First-principles data

YScPd (P-62m), (10-10) face, 12.2 Å film / DFT (PBEsol) / density of states within about 0.2 eV of the Fermi level 1.342 states/eV per atom
Mg2MnAu9 (P4/mmm) / DFT (r2SCAN) / spin polarisation near the Fermi level -11.74 % / largest spin moment on one atom 4.479 μB
WPt5Zn4 (P4/mmm), (110) surface, 7.9 Å film / DFT (PBEsol) / surface energy 2.16 J/m2
Ti7Nb3Ga3Sb3 (P-62m), neutral vacancy on the antimony sublattice, 32-atom cell / r2SCAN+SOC (remark: doubtful: the average over energy may be far from the value at the Fermi level itself, and can even change the other way) / density of states within about 0.4 eV of the Fermi level 0.843 states/eV per atom